Calculated properties

orthorhombic Ca2Al2Sn2O9 in Pbcn, nitrogen replacing oxygen (NO), Wyckoff 4c, x = 0, y = 0.47, z = 0.25 by r²SCAN with HSE06 band edges => unpaired electron count at charge +1 2, unpaired electron count at charge 0 1, unpaired electron count at charge -1 0.00
rhombohedral CdCN2(10-14) surface in R-3m, outermost layer N, subsurface CdC, from the bulk band edges by r2SCAN => IP 5.62 eV
ScV0.75As0.25O4 in I41/amd, random alloy by r2SCAN => ΔE_mix -0.3 meV atom⁻¹, regular-solution interaction parameter -0.008 eV per shared site, density 3.93 g cm⁻³, unit-cell volume increase over the Vegard value 0.0 %
orthorhombic SrS3(010) surface in Aea2, outermost layer S, subsurface SrS by r²SCAN+rVV10 => mean in-plane tensile surface stress 0.6 N/m
HfZrO4 in Pc, Mg on Hf's site next to W on Hf's site, an ordered alloy by HSE06 (remark: the host may rearrange around Mg_Hf–W_Hf(+3); the host may rearrange around Mg_Hf–W_Hf(+2)) => E(2+/3+) - E_VBM 0.57 eV, E_CBM - E(2+/3+) 5.01 eV
orthorhombic Sr2ZrO4(111) surface in Pbam, outermost layer 2 O, subsurface SrO by r2SCAN => calculated E_gap at the surface 3.22 eV
baddeleyite-type HfO2, indium–aluminum defect pair (InHf–AlHf) by HSE06 (remark: the host may rearrange around Al_Hf–In_Hf(+1); a lower state of Al_Hf–In_Hf(+1) may be missing; shallow levels aren't counted) => most positive stable net charge 1 e
monoclinic La2Si2O7 in C2/m, zirconium replacing lanthanum (ZrLa) by r²SCAN with HSE06 band edges (remark: further charges may be stable) => PL FWHM (300 K, hole capture, initial charge 0) 0.74 eV